DFT results

crystal  space group  system  method  remark  defect formation energy [eV]
Ca2Pt3AuGe4  P-4m2  neutral Ge vacancy (site 2 of 3), 30-atom cell, from the pure elements  HSE06  doubtful: it includes the strain energy of another functional's geometry  1.16
trigonal Hf2TaSe3Te3  #156  neutral vacancy on the hafnium sublattice (next to 6 Te), 36-atom supercell, referenced to the pure elements  r2SCAN+D3(BJ)  -  4.55
cubic K2ZrTaO6  #225  neutral nitrogen interstitial, 30-atom supercell, referenced to the pure elements  PET-MAD-S 1.6 (machine-learned potential)  -  0.23
rhombohedral Ca2Pt3Cu  #166  neutral vacancy on the calcium sublattice, 24-atom supercell, referenced to the pure elements  SevenNet-l3i5 (machine-learned potential)  -  2.25
KNaMg2Bi2  P4mm  neutral Mg-on-Na antisite, 24-atom cell, from the pure elements  PET-OMat-S (machine-learned potential)  -  1.08
hexagonal Zr2Cr3Si  #194  neutral vacancy on the silicon sublattice, 36-atom supercell, referenced to the pure elements  N12  doubtful: it includes the strain energy of another functional's geometry  5.12
hexagonal Ba2Ag2AsSb  #187  neutral vacancy on the barium sublattice, 24-atom supercell, referenced to the pure elements  r2SCAN  doubtful  4.21
tetragonal LaRh2PtB  #123  neutral nitrogen interstitial, 30-atom supercell, referenced to the pure elements  SG4  doubtful: it includes the strain energy of another functional's geometry  1.09
tetragonal CrNi14Ga  #123  neutral antisite gallium on the nickel sublattice (site 2 of 5), 32-atom supercell, referenced to the pure elements  PET-OMat-S (machine-learned potential)  -  -1.15
tetragonal SrCa2Al  #123  neutral antisite strontium on the calcium sublattice, 32-atom supercell, referenced to the pure elements  PET-OMAD-S (machine-learned potential)  -  0.08
cubic Nb15In  #221  neutral vacancy on the niobium sublattice (site 4 of 4), In-rich environment, 32 atoms per supercell  optB88-vdW  doubtful: it includes the strain energy of another functional's geometry  2.52
cubic Fe2NiGa  #216  neutral vacancy on the iron sublattice (next to 4 Fe and 4 Ni), 32-atom supercell, referenced to the pure elements  r2SCAN  -  1.23